Computed values

Ir₂CoAl₄ (R-3m, rhombohedral) by DFT-HSE06 => incompressibility 187 GPa
Al₃P₂N (P-4m2, tetragonal) by DFT-PBEsol => Debye temperature (elastic) 615.0 K
YB₂ (C2/m, monoclinic), constrained to the YC₂ lattice by DFT (LDA) => DOS near E_F (about ±0.2 eV) 0.352 states/eV per atom
Mn2CoGa (P4mm), on the lattice of Mn2CoAl by DFT-PBEsol (remark: doubtful; without LO-TO splitting) => highest phonon wavenumber at q = 0 (without LO–TO splitting) 281 cm⁻¹